Simulation summary

crystal  symmetry  case  functional  remark  result  measured
monoclinic Y2O3  C2/m  ε_biax = +4.5% in the (010) plane  hybrid DFT (HSE06)  -  theoretical bandgap energy 5.4 eV  unstrained Y2O3 (Ia-3): band gap 5.6 eV (approximate value)
Zr6CN4O  C2  +3% equibiaxial strain in (001), other strain components zero  PET-OMat-S (machine-learned potential)  -  E(ε) − E(0) 32.61 meV per atom; mean in-plane stress σ∥ (positive = tensile) 13.38 GPa  -
In2Ni3  Fddd  -  AM05  -  density of electronic states g(E) within roughly 0.2 eV on either side of the Fermi level 0.680 states/eV per atom  -
C8H6BrN3O2  P-1  under an applied pressure of 2 GPa  r2SCAN+D3(BJ)  -  longest N–neighbour distance in the first coordination sphere 1.426 Å; change in cell volume -10.07 %  -
BN  P-6m2  under uniaxial strain of +3% in the [1-100] direction  hybrid DFT (HSE06)  doubtful  orientationally averaged effective hole mass (harmonic average) 1.208 mₑ  -
ZnLi2Br2I2  P1  under uniaxial strain of +1% in the [010] direction  DFT (r2SCAN)  -  orientationally averaged effective hole mass (harmonic average) 1.212 mₑ; E(ε) − E(0) 0.102 meV per atom; σ_uniaxial (tensile > 0) 0.105 GPa  -
In6S2OSe6  Imm2  -  SevenNet-0 (machine-learned potential)  -  bulk elastic modulus 16 GPa  -
Ag2Tl2SeS  Pmma  -  DFT (PBEsol)  -  ΔE vs. P4mm order 2.329 meV per atom  -
RhKS2  R3m  -  HSEsol+SOC  -  CBM effective mass 0.41 mₑ  -
GeO2  P2_1/c  -  DD-PBE0  -  theoretical lowest direct band-gap energy E_dir 6.567 eV  GeO2 (rutile, P42/mnm): band gap 4.68 eV
MgAl2Se4  I-42m  -  MS-PBEl  doubtful: it includes the strain energy of another functional's geometry  ΔE vs. I-4 order 21.67 meV per atom  -
TaTi2C  P6_3/mmc  -  PET-OMat-S (machine-learned potential)  doubtful: the cell is unstable against strain in DFT  bulk elastic modulus 157 GPa  -